| compound | space group | system | functional | remark | result |
|---|---|---|---|---|---|
| TaN | P-62m | Os migration by the interstitial mechanism | optB86b-vdW on r2SCAN geometries | not checked against measurements | migration energy along [001] 2.57 eV; upper bound on the barrier to 3D long-range migration, Em 3.47 eV |
| hexagonal La2O3 | - | Au_{i} diffusion, path: the lowest for long-range travel within one plane, charge +1 | HSE06 | not checked against measurements | migration barrier Em 0.43 eV |